Calculated properties

Crystal & Symmetry & System & Functional & IP [eV] \\
\hline
orthorhombic TiSiO$_{4}$(100) slab & Cmmm, No. 65 & 15.7 Å thick layer & r²SCAN & 7.8 \\